La2NiTiS6 (Fm-3m); MACE-MPA-0 (machine-learned potential); wavenumber of the lowest-lying optical phonon at the Brillouin zone centre (negative if imaginary) -151.1 1/cm
ZrMo2IrSi4 (Pm); DFT-PBE (remark: doubtful: it includes the strain energy of another functional's geometry); E_f -0.37 eV per atom